Calculated properties

Task: estimate the EAM (force field) result for Ag2Al2Mg (C2/m) ((001)-plane biaxial strain: +3.6%) (remark: doubtful: it relaxed to a cell whose proportions differ from the given one's by over 8%).
Answer: volume per atom 19.0 Å^3/atom

When FePt3 (Pm-3m) is measured, the density is 18.42 g/cm³ (isoferroplatinum, calculated from X-ray cell) and a = 3.86 Å (L1_2 cubic).
Q: What does r²SCAN give for L12 FePt3 (Pm-3m) (remark: not the ground state)?
A: The density is 18.09 g cm⁻³, the mean nearest-neighbour (NN) spacing is 2.750 angstrom, the lattice parameter a is 3.889 angstrom and the average distance from the Fe site to its 12 nearest neighbors is 2.750 angstrom.

Q: What does HSE06+D3 give for HNbSe2 (R3m)?
A: The computed Eg is 2.02 eV.

Task: estimate the PBEsol result for Cu2O6SiSn (Pmm2) (applied [100]–[010] shear of +0.75%) (remark: not the ground state; doubtful: it relaxed to a cell whose proportions differ from the given one's by over 8%).
Answer: magnetization M 0.19 μB per atom

Q: What does PET-OMat-S (machine-learned potential) give for Cs2FeGeTe4 (I-42m)?
A: The volume per atom is 39.5 Å^3/atom.

Q: What does LDA give for CaInAlCl6 (P312)?
A: The volume per atom is 26.6 Å^3/atom.

Q: What does MS1 give for CsLiCdS2 (P3m1)?
A: The harmonic mean of the directional hole effective masses is 0.814 mₑ.

Q: What does r²SCAN give for GeSi3Zr8 (P422)?
A: The density of states N(E) averaged over approximately EF ± 0.4 eV is 0.497 states/eV per atom.

Q: What does HSE06 give for C2N3Nb6O (Cm) ((001)-plane biaxial strain: -2.4%)?
A: The density of states N(E) averaged over approximately EF ± 0.4 eV is 0.115 states/eV per atom, the energy difference ΔE with respect to the unstrained lattice is 25.49 meV per atom and the average in-plane stress (tensile positive) is -15.29 GPa.

Q: What does RPA@r²SCAN give for LiO3Ru (Pmmm)?
A: The enthalpy of formation is -1.11 eV atom⁻¹.

Q: What does PET-OMat-S (machine-learned potential) give for AuV8 (I4/mmm)?
A: The volume per atom is 13.9 Å^3/atom.

Task: estimate the LDA result for Tl3SCl (C2/m) (remark: doubtful: it includes the strain energy of another functional's geometry).
Answer: enthalpy of formation -0.55 eV atom⁻¹

Task: estimate the MACE-MPA-0 (machine-learned potential) result for CrTiSi2C4 (P3m1).
Answer: lowest optical phonon frequency at Γ (imaginary shown as negative) 92.06 cm^-1

Task: estimate the PBEsol result for CaO6Zn5 (P31m).
Answer: harmonic mean of the directional hole effective masses 0.719 mₑ, VRH shear modulus G 33.91 GPa, polycrystalline Young's modulus (Hill) 93.60 GPa, c11 179.9 GPa and c12 114.5 GPa

Q: What does r²SCAN give for Ba2O6ScTa (Amm2) (remark: doubtful)?
A: The harmonic mean of the directional hole effective masses is 1.718 mₑ.

Task: estimate the HSE06 result for RbYIn2Br6 (R3).
Answer: computed smallest direct gap 3.837 eV

Task: estimate the WC result for AuIn2LaSi (Imm2) (remark: doubtful: it includes the strain energy of another functional's geometry).
Answer: enthalpy of formation -0.41 eV atom⁻¹

Q: What does PBEsol give for Hg4MgS5 (I-4m2)?
A: The c44 is 24.27 GPa, the Voigt-Reuss-Hill Poisson ratio ν_VRH is 0.377, the polycrystalline P-wave velocity is 3.493 km s⁻¹, the shear sound speed (polycrystalline) is 1.555 km s⁻¹ and the Debye temperature from elastic constants is 179.2 K.

Q: What does optPBE-vdW give for Ge2Si5Sn (R3m)?
A: The computed Eg is 0.21 eV.

Task: estimate the mBEEF result for C2MoN3Nb4 (P-6m2).
Answer: enthalpy of formation -0.80 eV atom⁻¹

Q: What does PBEsol give for Pt2Cu2AsPS4 (Cm) (remark: without LO-TO splitting)?
A: The maximum zone-center phonon frequency (no LO-TO splitting) is 433 cm^-1.

Task: estimate the r²SCAN+D4 result for AsGa2Sb (Cm).
Answer: volume per atom 25.3 Å^3/atom

Q: What does PBEsol give for Hg7S6Se (R3m) (remark: metallic, and in good metals electrons carry most of the heat; the lattice part leaves out scattering by electrons, so may be too high)?
A: The lowest optical phonon frequency at Γ (imaginary shown as negative) is 14.89 cm^-1, the average lattice thermal conductivity at 300 K is 1.013 W/m-K, the lattice thermal conductivity κ⊥ (normal to c) at 300 K is 0.971 W/m-K and the isotopically pure lattice thermal conductivity κ_pure at 300 K, averaged over x, y and z is 1.015 W/m-K.

Task: estimate the HISS result for Br2GaI (P63/mmc).
Answer: computed smallest direct gap 2.383 eV